Formula; Symmetry; System; Functional; Workfunction [eV]
Mg3Ta2Al18 (100); Fd-3m; outermost layer MgAl4, subsurface 2 Al; DFT-r2SCAN; 3.96